surface-hydroxylated (0001) α-Al<sub>2</sub>O<sub>3</sub> (areal density of bridging OH = 15.3 nm⁻²), O atom (in F4HMoO; bonded to H and Mo; accepting 2 H bonds from O) of the adsorbed product of the step O-MoF5* + H2O → O-MoF4(OH)* + HF (earlier: MoF6 binds at O-H and loses F as HF), areal coverage of 0.73 per square nanometer
functional: r2SCAN on r2SCAN+rVV10 geometries
remark: the product may have lower forms; less sure, as electrons probably drifted into a level that the hole pulls down
QTAIM charge of O in the presence of the core hole, including the hole's charge: -0.76 e
adsorbate Bader electron gain in the core-hole state (overstates charge transfer): 0.27

alpha-quartz SiO2 [P3221], Hf on Si's site next to interstitial F, charge -1
functional: DFT (r2SCAN)
Bader charge of one O atom 3.1 Å from the defect center: -1.62 e
q<sub>Bader</sub>(O) averaged over 2 atoms 3.2 Å from the defect center: -1.62 e
Bader charge of one Si atom 3.3 Å from the defect center: 3.24 e
Bader charge of one O atom 3.4 Å from the defect center: -1.61 e
Bader charge of one O atom 3.7 Å from the defect center: -1.61 e
Bader charge of one Si atom 3.9 Å from the defect center: 3.22 e

bixbyite indium(III) oxide, Bi replacing In (BiIn), charge 0, on the In site with 6 O at 2.13 to 2.23 Å, atom: O with 3 In at 2.13 to 2.23 Å and 1 Bi at 2.33 Å, 2.3 Å from the defect
functional: DFT (r2SCAN)
QTAIM atomic charge of O in the ground state: -1.27 e
change in O Bader charge relative to the perfect crystal: 0.02 e

fluorinated wurtzite ZnO(10-10), with 11.9 F per nm², surface O atom (bonded to 3 Zn; 1.8 Å below the surface's top heavy atom; one of 4 alike)
functional: r2SCAN on r2SCAN+rVV10 geometries
remark: the surface is metastable, as it has a lower form
Q<sub>Bader</sub> of O (ground state): -1.22 e
QTAIM charge of O in the presence of the core hole, including the hole's charge: -0.75 e

Mo(110) surface with a 1/2 ML (2×1) oxygen overlayer in threefold sites, surface O atom (bonded to 3 Mo, and to Hf of the adsorbate; 0.2 Å above the adsorbate-free surface's top heavy atom; one of 2 alike) beside intact adsorbed HfCp(NMe2)3, areal coverage of 0.89 per square nanometer
functional: r2SCAN on r2SCAN+rVV10 geometries
remark: at best metastable, as a reacted form is lower
Q<sub>Bader</sub> of O (ground state): -1.19 e
QTAIM charge of O in the presence of the core hole, including the hole's charge: -0.80 e

β-gallium(III) oxide, P replacing Ga (PGa), charge state +2, at the Ga site coordinated by 4 O at 1.84–1.87 Å
functional: DFT (r2SCAN)
q<sub>Bader</sub>(O) averaged over 2 atoms 3.4 Å from the defect center: -1.29 e
Bader charge of one Ga atom 3.6 Å from the defect center: 1.99 e

hydroxylated (-111) face of monoclinic-phase HfO<sub>2</sub> bearing 2.3 terminal and 2.3 bridging OH groups per square nanometer, surface O atom (bonded to 2 Hf, and to C of the adsorbate; 0.6 Å below the adsorbate-free surface's top heavy atom) beside intact adsorbed CoCp(CO)2, areal coverage of 0.76 per square nanometer
functional: r2SCAN on r2SCAN+rVV10 geometries
remark: a bond of the surface opens; less sure, as electrons probably drifted into a level that the hole pulls down
QTAIM charge of O in the presence of the core hole, including the hole's charge: -0.78 e

antiferrodistortive STO, Sr vacancy next to an O vacancy (VSr–VO), charge 0, on the O site with 2 Ti at 1.96 Å and 4 Sr at 2.67 to 2.85 Å
functional: DFT (r2SCAN)
q<sub>Bader</sub>(O) averaged over 3 atoms 3.5 Å from the defect center: -1.32 e
q<sub>Bader</sub>(O) averaged over 4 atoms 3.7 Å from the defect center: -1.25 e
q<sub>Bader</sub>(O) averaged over 2 atoms 4.2 Å from the defect center: -1.24 e
Bader charge of one Sr atom 4.3 Å from the defect center: 1.62 e
Bader charge of one O atom 6.1 Å from the defect center: -1.29 e